Calculated properties

1. Pb4MgTe2SSe2 (I4mm): r2SCAN meta-GGA formation energy referenced to the I4mm phases of Pb4MgS3Se2 and Pb4MgTe3Se2 33.77 meV/atom